Simulation summary

DFT (PBE) run on SnC3Si20 [P3m1, No. 156] (remark: doubtful: the cell and its end members may not have kept one structure) finished: mixing enthalpy with respect to P3m1 SnSi5 and P3m1 CSi5 = -8.007 meV per atom
MACE-MPA-0 (machine-learned potential) run on SnCSi10 [Pm, No. 6] finished: mixing enthalpy with respect to P3m1 SnSi5 and P3m1 CSi5 = -7.411 meV per atom